PH3Cl2 (R-3m) / r2SCAN+D4 / volume per atom 18.3 Å³/atom